DFT results

interstitial C at the coincidence interface of Al3Sc(111) with O-terminated α-quartz SiO2(0001), one solute atom per 0.87 nm², matched at 3:4 surface cells, rotated by 30°, SiO2 strained by 1.7% and 1.7% by DFT-r2SCAN (remark: not checked against measurements; an idealized interface, with no sites tried inside the SiO2; the partner has distorted; a lower structure may exist; the fracture surfaces are metastable; the conductor would break within itself first; the bare oxygen-rich face may have a lower form) -> free-surface segregation energy from an interstitial site in bulk Al3Sc (negative if bound) (solute on the Al3Sc fracture surface) -1.30 eV
interstitial N at the metastable form of the coincidence interface of Al3Sc(111) with N-terminated wurtzite AlN(000-1), solute coverage 1 atom per 1.16 nm², 4:13 coincidence cell, 13.9° rotation, AlN strained 3.2% and 3.2% by DFT-r2SCAN (remark: not checked against measurements; an idealized interface, with no sites tried inside the AlN; the clean interface may be only metastable; the fracture surfaces are metastable; the conductor would break within itself first) -> free-surface segregation energy from an interstitial site in bulk Al3Sc (negative if bound) (solute on the Al3Sc fracture surface) -1.73 eV
interstitial N at the coincidence interface of Al3Sc(111) with Ru(0001), one solute atom per 0.87 nm², matched at 3:13 surface cells, rotated by 16.1°, Ru strained by 2.7% and 2.7% by DFT-r2SCAN (remark: not checked against measurements; an idealized interface, with no sites tried inside the Ru; the conductor would break within itself first) -> free-surface segregation energy from an interstitial site in bulk Al3Sc (negative if bound) (solute on the Al3Sc fracture surface) -0.67 eV
interstitial N at the coincidence interface of Al3Sc(111) with Ti(0001), one solute atom per 0.87 nm², matched at 1:4 surface cells, rotated by 0°, Ti strained by -1.6% and -1.6% by DFT-r2SCAN (remark: not checked against measurements; an idealized interface, with no sites tried inside the Ti; a lower, rearranged form isn't counted; the conductor would break within itself first) -> free-surface segregation energy from an interstitial site in bulk Al3Sc (negative if bound) (solute on the Al3Sc fracture surface) -0.69 eV
interstitial H at the coincidence interface of Al3Sc(111) with Si-terminated 3C-SiC(111), solute coverage 1 atom per 1.16 nm², 4:13 coincidence cell, 13.9° rotation, SiC strained 4.1% and 4.1% by DFT-r2SCAN (remark: not checked against measurements; an idealized interface, with no sites tried inside the SiC; the conductor would break within itself first; includes a transfer of charge that parted faces wouldn't have) -> free-surface segregation energy from an interstitial site in bulk Al3Sc (negative if bound) (solute on the SiC fracture surface) -2.26 eV